Simulation summary

Task: estimate the PET-MAD-S 1.6 (machine-learned potential) result for Fr2HfH6 (P-3m1).
Answer: lowest optical phonon at the zone centre (negative if imaginary) -184.8 cm⁻¹

Q: What does LDA give for Hf4CoGa intermetallic (No. 124)?
A: The density of states within about 0.4 eV of the Fermi level is 1.179 states/eV per atom.

Q: What does OFR2 give for ScTiFe2C (P4/mmm)?
A: The formation energy is -0.10 eV/atom.

Q: What does MACE-MPA-0 (machine-learned potential) give for RhRu4Ni3 (P2/m)?
A: The shear modulus (Hill average) is 131.8 GPa, the Young's modulus (Hill average) is 337.3 GPa, the Poisson's ratio (Hill average) is 0.280, the longitudinal speed of sound in a polycrystal is 6.290 km/s, the transverse speed of sound in a polycrystal is 3.480 km/s and the elastic Debye temperature is 490.5 K.

Q: What does DD-PBE0 give for HfAl2F8 (hafnium aluminum fluoride) (No. 12) (under biaxial strain of +1% in the (010) plane)?
A: The theoretical smallest direct gap is 5.853 eV.

Q: What does r2SCAN+D3(BJ) give for PbH3Cl (Cmc21)?
A: The electron effective mass is 0.42 m_e.

Task: estimate the r2SCANh result for Pb2Cd6Se7S (Cm) (on the lattice of Pb2Sn6Se7S).
Answer: theoretical band gap 1.46 eV

Q: What does r²SCAN give for Ca2SbH (P4/nmm)?
A: The formation energy is -1.04 eV/atom.

Task: estimate the r²SCAN result for Nb4W2Mo3 intermetallic (No. 164) (under biaxial strain of +0.5% in the (0001) plane).
Answer: lattice constant a 4.566 Å, lattice constant c 8.341 Å, density 11.33 g/cm³, mean distance to the nearest neighbour 2.734 Å, shortest distance from W to its first shell of neighbours 2.689 Å and longest distance from W to its first shell of neighbours 2.819 Å

Q: What does GGA-PBEsol give for C3 In2 P6 (No. 65) (remark: doubtful: it relaxed to a cell whose proportions differ from the given one's by over 8%)?
A: The volume is 19.5 Å³/atom.

Task: estimate the PET-OMat-S (machine-learned potential) result for Co5Pt2Ni intermetallic (No. 160).
Answer: bulk modulus 209 GPa

Q: What does r2SCAN+rVV10 give for CSe2 (Pbcn)?
A: The volume is 29.0 Å³/atom.

Task: estimate the r²SCAN result for AgCu2In4 intermetallic (No. 166).
Answer: elastic constant C33 123.7 GPa, elastic constant C44 31.74 GPa, Poisson's ratio (Hill average) 0.334, longitudinal speed of sound in a polycrystal 3.657 km/s, transverse speed of sound in a polycrystal 1.827 km/s and elastic Debye temperature 222.1 K

Task: estimate the r2SCAN+D3(BJ) result for C4H10F4GeS2 (P21/c) (at 4.5 GPa) (remark: doubtful).
Answer: hole mass (harmonic mean over directions) 7.917 m_e

Task: estimate the GGA-PBEsol result for Pt3PdFe4 intermetallic (No. 99).
Answer: lowest optical phonon at the zone centre (negative if imaginary) 34.08 cm⁻¹

Task: estimate the GGA-PBEsol result for Cu4ZnHgSn2Se6Te2 (Cm) (-3% uniaxial strain along [010]).
Answer: energy relative to the unstrained cell 4.005 meV/atom and uniaxial stress, positive in tension -1.710 GPa

Q: What does vdW-DF-cx give for CaPb2Hf3O9 (calcium lead hafnium oxide) (No. 65) (P = 1.5 GPa)?
A: The electron effective mass is 0.56 m_e.

Q: What does LDA give for Cd4 O8 Si1 Sn1 (No. 10)?
A: The hole mass (harmonic mean over directions) is 5.789 m_e.

Q: What does LDA give for H5NCl2 (Imm2)?
A: The bulk modulus is 27 GPa.

Q: What does PET-OMat-S (machine-learned potential) give for Ag7Ga2 (P-3m1)?
A: The bulk modulus is 80 GPa.

Q: What does TM give for Au2AgPd2Zn2 intermetallic (No. 12)?
A: The density of states within about 0.2 eV of the Fermi level is 0.295 states/eV per atom.

Task: estimate the PET-OMAD-S (machine-learned potential) result for α-CV2 (-2% strain applied along the [100] axis).
Answer: energy relative to the unstrained cell 3.930 meV/atom and uniaxial stress, positive in tension -5.968 GPa

Task: estimate the SOGGA result for PdTaF6 (Fm-3m) (remark: without LO-TO splitting).
Answer: highest zone-center phonon 675 cm-1

Q: What does sX-LDA give for 4Hc-TaSe2 (No. 186) (under biaxial strain of +1% in the (0001) plane)?
A: The density of states within about 0.4 eV of the Fermi level is 0.606 states/eV per atom.

Q: What does PET-OMat-S+D3(BJ) (machine-learned potential) give for C26H28N4O2 (No. 14) (P = 0.5 GPa) (remark: without LO-TO splitting)?
A: The highest zone-center phonon is 3136 cm-1.

Task: estimate the GGA-PBEsol result for Na5CuN2 (I4/mmm) (+0.5% uniaxial strain along [001]).
Answer: volume 23.0 Å³/atom

Q: What does r2SCAN-L give for Pd9AgBi2 (P4/mmm) (at 4 GPa)?
A: The density of states within about 0.4 eV of the Fermi level is 0.620 states/eV per atom.

Task: estimate the WC result for CeSn (Pm-3m).
Answer: density of states within about 0.2 eV of the Fermi level 3.808 states/eV per atom, mean Fermi velocity 1.092 10⁵ m/s, spin polarisation near the Fermi level 69.32 % and largest spin moment on one atom 0.920 μB

Q: What does MS0 give for Ag2TiS2Te (Cmc21)?
A: The electron effective mass is 1.23 m_e.

Task: estimate the r²SCAN result for Ag7Zr6F31 (silver zirconium fluoride) (No. 148) (+0.5% strain applied along the [11-20] axis).
Answer: energy relative to the unstrained cell 0.084 meV/atom and uniaxial stress, positive in tension 0.430 GPa

Task: estimate the SCAN+rVV10 result for SnSb3 (tin antimonide) (No. 166).
Answer: volume 28.7 Å³/atom

Task: estimate the GGA-PBEsol result for MoAu8 intermetallic (No. 139) (keeping the MoIr8 lattice).
Answer: magnetic moment 0.11 μB/atom